Calculated properties

GaP:Zn (F-43m, N_Zn = 7.7×10²⁰ cm⁻³, 3.12% of Ga sites), periodic array of neutral dopants, at the undoped r2SCAN lattice, no spin-orbit coupling by HSE06 on r2SCAN geometries (remark: not checked against measurements) → ΔEV on doping (host-core aligned) 0.112 eV, VBM spectral weight 98 %, projection of the VBM state onto Zn 1.9 %, doping-induced conduction band edge shift (aligned at the host cores) 0.063 eV, retained spectral weight at the conduction band minimum (CBM) 99 %, Zn share of the CB edge 0.8 %
anatase TiO2 [I41/amd], Cr on Ti's site, net spin 1 μB at charge +3 and 2 μB at charge +2 by r2SCAN + one-dimensional multiphonon theory with HSE06 coupling (remark: the same atoms are lower as another defect; the spin is unsure; a lower electronic state was found; the carrier changes its orbital on the way; the host also self-traps holes; such values missed their lab check badly, and real capture can be far faster) → hole capture cross section by direct multiphonon emission at room temperature for the defect in charge state +2 8.7e-18 cm²
antipolar orthorhombic (Pbca) HfO2 with Be on 3.12% of the cation sites and compensating vacancies on 1.56% of the O sites, clamped to the polar phase's (001) plane at -2% biaxial strain, in its own lowest orientation, one quasi-random Hf31BeO63 cell by PBEsol (remark: not checked against measurements) → smallest of the three pseudocubic lattice parameters 4.932 angstrom, intermediate edge length of the pseudocubic cell 5.125 angstrom, longest cell edge in the pseudocubic setting 5.213 angstrom
adsorbate-free hexagonal La2O3(0001), surface O atom (bonded to 3 La, and to Si of the adsorbate; 0.5 Å above the adsorbate-free surface's top heavy atom) beside reacted SiH2I2 (split into H2ISi (on La and O) and I (on La)), coverage 0.83 per nm² by r2SCAN ΔSCF on r2SCAN+rVV10 geometries (remark: its lab check passed, but had no case like this; the substrate's O line converged slowly; other products may be lower) → O 1s initial-state shift vs. the substrate line 1.63 eV
Mo-doped 2H-WS2 (P63/mmc) with 4.17% of W sites substituted (7.7×10²⁰ cm⁻³), bulk layered crystal, periodic array of neutral dopants, at the undoped r2SCAN+rVV10 lattice, no spin-orbit coupling by r2SCAN on r2SCAN+rVV10 geometries (remark: the same calculation in HSE06 missed its lab check) → calculated Eg(doped) − Eg(undoped), taken between host-like band edges -0.006 eV
the second intermediate in the aqueous cleavage of the Si-H bond of Si(SiH3)2(OH)-H (a cluster model of silicon) by water (helped by NH3), 3 further explicit waters, etchant at 1 mol/L, associative path; at this point: with the bond broken and a new group on the center by ωB97M-V/SMD//B3LYP-D4 → partial charge on the central Si from IAO population analysis 1.05 e, partial charge on the leaving hydrogen from intrinsic atomic orbital analysis -0.55 e
α-gallium nitride, tungsten incorporated on the gallium sublattice (WGa), charge +2, spin 1/2, about Cs symmetry, nucleus: Ga with 4 N at 1.91 to 2.06 Å, 3.2 Å from the atom with the most spin, mean of 2 alike by DD-PBE0 on HSE06 geometries → ⁶⁹Ga quadrupole coupling constant 36.8 MHz, atomic spin population (Voronoi partitioning) 0.004 electrons
a parallel bilayer of WSi2N4 sliding from AbBcBbA BcCaCcB to AbBcBbA CaAbAaC stacking, under a vertical pressure of 1 GPa, sites lettered from the bottom, anions in capitals by optB86b-vdW (remark: not checked against measurements) → formation energy of a shear domain wall within the FK model 1.803 eV/nm, tensile domain wall energy (Frenkel-Kontorova model) 3.007 eV/nm, width of a tensile domain wall in the Frenkel–Kontorova model 10.78 nm
c-BN, substitutional Cu impurity at the B site, charge -1, spin 1/2, about Cs symmetry, nucleus: B with 4 N at 1.49 to 1.58 Å, 2.6 Å from the atom with the most spin by HSE06 → e²qQ/h for ¹¹B -0.68 MHz, asymmetry of the EFG tensor 0.41, atomic spin population (Voronoi partitioning) 0.000 electrons, spin-up minus spin-down p occupation in the atom's PAW sphere 0.001 electrons
slab model of the orthorhombic Pca21 HfO2 (111) surface (free-standing, 6 cation layers), polar axis c, with 1 × (OH⁻ added on the positive face and H⁺ added on the negative face), doped with 2 Y for Hf and 1 O vacancy per 45 Å² cell, dopants in the middle layers by r2SCAN on r2SCAN+rVV10 geometries (remark: not checked against measurements) → solution energy relative to bixbyite Y2O3 and monoclinic HfO2 0.363 eV per Y
fluorinated (110)-oriented rutile SnO2 with a surface fluorine concentration of 9.3 atoms nm⁻², top Sn atom (originally bonded to 5 O and 1 F) carrying 2 NH2 (the surface has 2 F fewer), 1.29 nm² cell by r2SCAN+rVV10 (remark: a state may be metastable; sensitive to the slab's thickness) → Bader charge on Sn 2.45 e, total Bader charge of the ligands -0.93 e, outward relaxation of the Sn atom 0.04 angstrom, shortest bond distance from the Sn atom to the surface 1.99 angstrom, number of surface bonds retained by the Sn atom 4
theta-alumina, gallium-vacancy pair (GaAl–VAl), charge -2, spin 1/2, on the Al site with 4 O at a mean 1.77 Å and the Al site with 4 O at a mean 1.77 Å, about C1 symmetry, nucleus: Al with 6 O at 1.84 to 1.97 Å, part of the defect, 3.54 Å from the atom with the most spin by HSE06 (remark: the isotropic part lacks core polarization) → principal ²⁷Al hyperfine coupling of smallest magnitude 0.56 MHz, principal ²⁷Al hyperfine coupling of second-largest magnitude -0.76 MHz, largest-magnitude principal component of A(²⁷Al) -0.78 MHz
Al1 Sc1 [Pm-3m], freestanding 0.51 nm thick membrane with (100) surface orientation, made, 3 atomic layers, both faces Al-terminated, 300 K, current along [010] by RPBE on rescaled r2SCAN geometries (remark: not checked against measurements) → ballistic Landauer conductance per width 4.55 G₀/nm, ballistic conductance per unit cross-sectional area 0.688 ×10¹⁵ S/m², conductance per unit cross section relative to bulk in the ballistic limit 1.81, CRTA conductivity divided by the bulk value at identical τ 2.37
gaseous Fe(CO)(NO), name: carbonyl(nitrosyl)iron by binary-encounter-Bethe (BEB) theory on G0W0 levels//ωB97X-D3(BJ) (remark: not checked against measurements; spin-contaminated) → total electron-impact ionization cross section at 8 eV 0.0146 Å², total electron-impact ionization cross section at 10 eV 0.397 Å², total electron-impact ionization cross section at 12 eV 0.941 Å², total electron-impact ionization cross section at 15 eV 1.73 Å², total electron-impact ionization cross section at 20 eV 3.52 Å², total electron-impact ionization cross section at 30 eV 6.49 Å²
CdS [P63mc], wurtzite structure, in tension along [0001], other stresses relaxed by r2SCAN → ΔV/V0 at 1% tensile strain 0.3 %, ΔV/V0 at 2.5% tensile strain 0.9 %, ΔV/V0 at 5% tensile strain 1.8 %, ΔV/V0 at 7.5% tensile strain 2.7 %, ΔV/V0 at 10% tensile strain 3.8 %, ΔV/V0 at 12.5% tensile strain 5.1 %
N on Ge's site with added H near the interface of pseudomorphic Si0.5Ge0.5 on Si(001), 3.1 Å into the Si0.5Ge0.5 from interface 1 by r2SCAN (remark: one site in one model; the passivant doesn't stay bonded at the defect; not checked against measurements) → E_pass (vs. H2 molecules, EF at Si0.5Ge0.5 midgap, exothermic if negative) -0.21 eV
BiSbTe3 [P2/m], interstitial O, an ordered alloy, with the pure elements as reservoirs by rev-vdW-DF2 with HSE06 band edges (remark: an unsure finite-size correction; a lower state may be missing; not checked against measurements) → energy of defect formation with the Fermi level at the gap centre -0.81 eV, ground-state defect charge for EF − EV = Eg/2 -2 e
zinc blende SiGe [F-43m], gallium-phosphorus pair (GaSi–PGe), an ordered alloy, charge 0, C3v symmetry, local vibrational mode: the 4th highest of 4, 2-fold degenerate, in a phonon gap by r2SCAN → fractional contribution of the defect's phosphorus atom to the kinetic energy of the mode 0.18, modal KE fraction (nearby Ge, higher value of 2) 0.05, fraction of the mode's kinetic energy on a nearby Ge atom (smaller contribution of 2 such atoms) 0.05, largest single-atom fractional contribution to the mode kinetic energy among the 3 Si neighbors 2.33 Å away from the P of the defect 0.04, fraction of the mode's kinetic energy on a Si atom 2.33 Å from the defect's P atom (2nd largest fraction among 3 such atoms) 0.04, squared amplitude of the normalised mass-weighted eigenvector on a Si atom 2.33 Å from the defect P, 3rd largest of 3 such values 0.04
TaN [Fm-3m], free-standing 0.42 nm diameter [111] nanowire, 10 atoms per repeat, as Ta5N5 by PBEsol on rescaled r2SCAN geometries (remark: this method missed its lab check on elements' work functions; counted from a Fermi level inside its gap) → Φ 3.78 eV
amorphous Ga-Zn mixed oxide with a molar Ga-to-Zn ratio of 5:1, O atom (bonded to 2 Ga and 1 Zn; 2.78 Å from the defect) at an O vacancy with one H 2.2 Å away (charge -1; as H on metal; the missing O was bonded to 2 Ga and 1 Zn; the metals nearest to the vacant site are Ga at 1.4 Å, Ga at 1.6 Å, Zn at 2.4 Å, Ga at 2.7 Å and Zn at 3.1 Å) by r2SCAN (remark: not checked against measurements; a learned potential made the glass; metals trap two of the electrons; without the cell's charged background, about 0.2 eV higher per unit of positive charge; with the core hole its sign may differ) → initial-state chemical shift of the O 1s binding energy from its mean in the defect-free film 0.09 eV, O 1s binding energy shift in the initial-state approximation, relative to the same atom without the defect -0.17 eV
clean Pt(111), Si atom (bonded to N and 3 C) of intact adsorbed SiMe3(NMe2), coverage 0.94 per nm² by PBEsol ΔSCF on r2SCAN+rVV10 geometries (remark: not checked against measurements) → core-level Si 2p3/2 binding-energy shift (relative to Si bonded to N and 3 C in gaseous SiMe3(NMe2), after adding the adsorbate-free surface's work function) 0.49 eV
the gas-phase oxidative addition Ru(CO)4 + PH3 → RuH(PH2)(CO)4 by PBE0-D3(BJ)//ωB97X-D3(BJ) (remark: the same calculation in ωB97M-V missed its lab check on transition metals' reaction enthalpies) → H(products) − H(reactants) at 298 K -116.0 kJ mol⁻¹
clean Si(100)-p(2×2) with buckled dimers, one impact of a neutral 25 eV Kr atom, incident along the normal, on a line that passes 1.79 Å from Si at the top and 0.84 Å from Si 1.4 Å below the top, slab at 0 K, depths below the host's highest atom, negative above it by r2SCAN molecular dynamics (remark: one trajectory, not a mean) → projectile depth at 50.7 fs 0.02 angstrom, projectile depth at 57.9 fs 0.38 angstrom, projectile depth at 125.9 fs 1.70 angstrom, projectile depth at 251.9 fs 1.73 angstrom, projectile depth at 347.9 fs 0.01 angstrom, projectile depth at 419.9 fs -1.93 angstrom
non-crystalline In–Ga–Zn oxide with [In]:[Ga]:[Zn] = 4:1:1, Zn atom (bonded to 5 O at 1.97 to 2.16 Å), defect-free, quenched sample 5 by LAK on r2SCAN geometries (remark: such values missed their lab check; a learned potential made the glass; the sign means little, as η is near 1) → ⁶⁷Zn C_Q -18.8 MHz